Simulation summary

1. bare (-111) surface of monoclinic ZrO2, surface Zr atom (bonded to 6 O, and to Si of the adsorbate; 0.9 Å below the adsorbate-free surface's top heavy atom) beside reacted Si2H6 (split into SiH3 (on O) and SiH3 (on Zr)), 0.75 nm⁻² coverage: r2SCAN ΔSCF on r2SCAN+rVV10 geometries (remark: its lab check passed, but had no case like this; other products may be lower; less sure for a transition metal in a compound) EB(Zr 3d5/2) − EB(substrate Zr 3d5/2) -0.41 eV, Zr 3d5/2 initial-state shift vs. the substrate line -0.24 eV, relaxation contribution to the Zr 3d5/2 chemical shift with respect to the substrate peak -0.17 eV